LDA predicts that trigonal As1 Cl1 Ti1 (space group P3m1) has a volume of 19.5 Å³/atom.
MACE-MPA-0 (machine-learned potential) predicts that rhombohedral Mg1 O2 Zn1 (space group R3̄m) (+2.4% uniaxial strain parallel to [0001]) has a volume of 10.0 Å³/atom.
PBEsol predicts that Cd4SSeTe2 (space group Pm) (at 4 GPa) has a volume of 28.0 Å³/atom.
EAM (force field) predicts that orthorhombic Fe9 Ni1 Pd1 Pt1 (space group Amm2) ((100) biaxial strain, ε = -3%) has a volume of 11.9 Å³/atom.
PBEsol gives InGaAlSb3 (space group P3m1) a volume of 30.8 Å³/atom.
PBE predicts that cubic perovskite AlBiO₃ (under 10 GPa) has a volume of 10.4 Å³/atom.
r2SCAN gives cubic Laves phase CaPd₂ (under 4.5 GPa) a volume of 18.1 Å³/atom.
PBE gives rhombohedral Cu2 Ga1 O8 Sc3 (space group R3̄m) ((112̄0) biaxial strain, ε = +1.5%) a volume of 12.0 Å³/atom.